Calculated properties

According to HSE06 on r2SCAN geometries, an O atom (bonded to 4 In; 2.91 Å from the defect) at interstitial H (charge +1; as a hydroxyl; nearest metals In at 2.5 Å, In at 2.7 Å, Ga at 2.7 Å, In at 2.8 Å and In at 2.9 Å) in a-InGaZnO (In:Ga:Zn = 10:1:1) (remark: such values missed their lab check; a learned potential made the glass; includes a lasting rearrangement of the glass) has a ¹⁷O quadrupole coupling C_Q (eQV_zz/h) of 1.74 MHz.
At the DFT (r2SCAN) level, an O atom (bonded to 3 In and 1 Ga; 2.68 Å from the defect) at interstitial H (charge +1; as a hydroxyl; nearest metals In at 2.6 Å, Zn at 2.7 Å, In at 2.7 Å, Ga at 2.7 Å and In at 2.8 Å) in a-InGaZnO (In:Ga:Zn = 3:1:1) (remark: such values missed their lab check; a learned potential made the glass) shows a ¹⁷O quadrupole coupling C_Q (eQV_zz/h) of -2.36 MHz and an EFG asymmetry parameter η of 0.74.
According to DFT (r2SCAN), an O atom (bonded to 3 In and 1 Zn; 2.55 Å from the defect) at interstitial H (charge -1; as H on metal; nearest metals Zn at 1.7 Å, In at 1.9 Å, In at 2.8 Å, Zn at 3.0 Å and Zn at 3.2 Å) in amorphous In-Ga-Zn oxide (In:Ga:Zn = 3:1:2) (remark: such values missed their lab check; a learned potential made the glass; usually not the lowest form at this charge; includes a lasting rearrangement of the glass) has a ¹⁷O quadrupole coupling C_Q (eQV_zz/h) of 1.56 MHz and an EFG asymmetry parameter η of 0.68.
According to DFT (r2SCAN), an O atom (bonded to 1 In and 3 Ga; to 3 Ga without the defect; 3.13 Å from the defect) at interstitial H (charge -1; as a hydroxyl; nearest metals Ga at 2.5 Å, Ga at 2.6 Å, Ga at 2.6 Å, In at 2.9 Å and In at 2.9 Å) in a-InGaZnO (In:Ga:Zn = 2:3:1) (remark: such values missed their lab check; a learned potential made the glass; it may ionize in a larger cell; metals trap two of the electrons, and in HSE06 such forms are almost never as stable as charge +1) has a ¹⁷O quadrupole coupling C_Q (eQV_zz/h) of 2.95 MHz and an EFG asymmetry parameter η of 0.40.